| Formula | Space group | Method | Remark | ΔH_mix relative to La2Zn2GeSn (P-6m2) and La2Zn2GeIn (P-6m2) [meV per atom] |
|---|---|---|---|---|
| La4Zn4Ge2InSn | Imm2 | HSE12s | doubtful: the cell and its end members may not have kept one structure | 2.694 |